Calculated properties

PBE+U run on orthorhombic RbVO3 (space group No. 57) finished: energy of formation = -2.42 eV per atom
PBEsol run on rhombohedral Zn3InScO6 (space group No. 160) finished: energy of formation = -1.96 eV per atom
PBE run on tetragonal ordered W0.75Mo0.25O3 (space group No. 107) (remark: doubtful: it includes the strain energy of another functional's geometry) finished: energy of formation = -2.17 eV per atom
PBEsol run on rhombohedral Cd2Mg2ZnTe5 (space group No. 160) finished: energy of formation = -0.55 eV per atom
PBEsol run on rhombohedral GaB3SbN3 (space group No. 160) finished: energy of formation = -0.42 eV per atom
RPBE run on tetragonal Hf2TiSiO8 (space group No. 119) (remark: doubtful: it includes the strain energy of another functional's geometry) finished: energy of formation = -2.92 eV per atom
PBE run on monoclinic KInP2Te7 (space group No. 5) (remark: doubtful: it includes the strain energy of another functional's geometry) finished: energy of formation = -0.07 eV per atom
PBE run on hexagonal NbAg (space group No. 194) (remark: doubtful: it includes the strain energy of another functional's geometry) finished: energy of formation = 1.13 eV per atom
PBE run on hexagonal ErMn6Sn6 (space group No. 191) finished: energy of formation = -0.12 eV per atom
PET-OMAD-S (machine-learned potential) run on GaInN2 (space group P3m1) finished: energy of formation = -0.24 eV per atom
PET-OMAD-S (machine-learned potential) run on trigonal MgB2C2 (space group No. 164) finished: energy of formation = -0.03 eV per atom
rev-vdW-DF2 run on monoclinic Si3C5 (space group No. 8) finished: energy of formation = 0.63 eV per atom
PBE+D3 run on monoclinic GaPb (space group No. 12) (remark: doubtful: it includes the strain energy of another functional's geometry) finished: energy of formation = 0.03 eV per atom
PBEsol run on monoclinic PtIr2NiSi4 (space group No. 6) (remark: doubtful: it includes the strain energy of another functional's geometry) finished: energy of formation = -0.71 eV per atom
PBEsol run on tetragonal Ca3F2Br4 (space group No. 139) (remark: doubtful: it includes the strain energy of another functional's geometry) finished: energy of formation = -2.61 eV per atom
rVV10 run on SnMoS3Se (space group P3m1) finished: energy of formation = -0.42 eV per atom
SevenNet-l3i5 (machine-learned potential) run on tetragonal VCu2Ge (space group No. 123) finished: energy of formation = 0.03 eV per atom
PET-OMAD-S (machine-learned potential) run on Cu2AuCl3 (space group P-3m1) finished: energy of formation = -0.11 eV per atom
PBEsol run on ferroelectric orthorhombic ZrO2 finished: energy of formation = -3.55 eV per atom [lab value: ZrO2 (monoclinic, P21/c): formation enthalpy -259 kcal/mol (298 K)]
LDA run on orthorhombic Na4SbTaAs4 (space group No. 23) (remark: doubtful: it includes the strain energy of another functional's geometry) finished: energy of formation = -0.27 eV per atom
PBEsol run on tetragonal ordered Sc0.8In0.2N (space group No. 139) (remark: doubtful: it includes the strain energy of another functional's geometry) finished: energy of formation = -1.62 eV per atom
r2SCAN run on hexagonal ordered Ta0.5Nb0.5C (space group No. 187) (remark: doubtful: it includes the strain energy of another functional's geometry) finished: energy of formation = -0.57 eV per atom
r2SCAN run on rhombohedral ZrGe5N8 (space group No. 166) (remark: doubtful: it includes the strain energy of another functional's geometry) finished: energy of formation = -0.21 eV per atom
LAK run on hexagonal AuMgPt4 (space group No. 174) (remark: doubtful: it includes the strain energy of another functional's geometry) finished: energy of formation = -0.28 eV per atom
PBEsol run on tetragonal Ca2FeMoBi4 (space group No. 115) (remark: doubtful: it includes the strain energy of another functional's geometry) finished: energy of formation = -0.12 eV per atom
PET-OMAD-S (machine-learned potential) run on Ga4Te2SeS (space group Cm) finished: energy of formation = -0.31 eV per atom
rVV10 run on orthorhombic Y2ScNb (space group No. 25) (remark: doubtful: it includes the strain energy of another functional's geometry) finished: energy of formation = 0.29 eV per atom
r2SCAN run on trigonal NbSi4C3Ge2 (space group No. 156) (remark: doubtful: it includes the strain energy of another functional's geometry) finished: energy of formation = 0.12 eV per atom
PBE run on tetragonal SrLaScO4 (space group No. 107) finished: energy of formation = -3.27 eV per atom
PBE+D3(BJ) run on TiMo2VS8 (space group P-6m2) finished: energy of formation = -1.06 eV per atom
PBE run on trigonal GeSn2 (space group No. 164) finished: energy of formation = 0.04 eV per atom
LDA run on Mn6AuZnN2 (space group P4/mmm) finished: energy of formation = -0.31 eV per atom